With PET-OMat-S+D3(BJ) (machine-learned potential), we obtain for Ga2Tl2Se3Te (R3m) a lowest optical phonon at the zone centre (negative if imaginary) of 19.18 cm⁻¹.

Calculations on MoSiC2 (Pmn21) with LDA yield a density of states within about 0.2 eV of the Fermi level of 0.621 states/eV per atom.

Calculations on InGa2TeSe2 (P3m1) (+2.4% biaxial strain in the (0001) plane) with MACE-MPA-0+D3(BJ) (machine-learned potential) (remark: without LO-TO splitting) yield a highest zone-center phonon frequency of 260 cm⁻¹.

With rev-vdW-DF2, we obtain for BiTaK2O6 (Fm-3m) a lowest optical phonon at the zone centre (negative if imaginary) of 53.52 cm⁻¹.

With PBEsol, we obtain for K2NiF4-type Ca2SiO4 (I4/mmm) (+1.6% uniaxial strain along [110]) a lowest optical phonon at the zone centre (negative if imaginary) of 179.8 cm⁻¹, a mean electronic relative permittivity of 3.798 and a long-wavelength refractive index (mean over directions) of 1.949. In the lab, unstrained Ca2SiO4 (β (larnite), P21/c) shows a refractive index of 1.715 (at 589 nm).

With r²SCAN, we obtain for chalcopyrite silver gallium telluride (+3% biaxial strain in the (110) plane) an energy relative to the unstrained cell of 13.16 meV/atom and a mean in-plane stress, positive in tension of 2.243 GPa.

Calculations on Ga3Al2As2Sb3 (R3m) with PBEsol yield a volume of 26.2 Å³ per atom.

Calculations on CAsO3 (R-3m) with rVV10 yield a hole mass (harmonic mean over directions) of 0.737 m_e.

With HISS, we obtain for Al5P4Sb (I-4m2) a computed smallest direct gap of 1.809 eV.

With PET-OMAD-S (machine-learned potential), we obtain for defect chalcopyrite zinc gallium selenide a mean lattice thermal conductivity at 300 K of 6.379 W/(m K), a lattice thermal conductivity across the c axis at 300 K of 5.923 W/(m K), a lattice thermal conductivity along the c axis at 300 K of 7.290 W/(m K) and a mean lattice thermal conductivity at 300 K with a single isotope of each element of 6.555 W/(m K).

With r²SCAN, we obtain for SrK2SiO4 (I-42m) a formation energy of -2.55 eV per atom.

With PET-OMAD-S (machine-learned potential), we obtain for CdZnPt2Sr (I-4m2) (remark: without LO-TO splitting) a highest zone-center phonon frequency of 168 cm⁻¹.

With TPSS, we obtain for AlAgMg2Se4 (I-42m) (+0.8% biaxial strain in the (001) plane) an energy relative to the unstrained cell of 0.445 meV/atom and a mean in-plane stress, positive in tension of 0.347 GPa.

With GLLB-SC, we obtain for MgCaSe2 (R3m) a computed band gap of 4.28 eV.

Calculations on Al2Ga2ScN5 (R3m) (-0.5% biaxial strain in the (0001) plane) with PET-OMat-S (machine-learned potential) yield a volume of 11.8 Å³ per atom.

With r²SCAN, we obtain for NbTaSi2P2 (P4mm) a resistivity times mean free path, ρλ (along c) of 38.57 10⁻¹⁶ Ω m².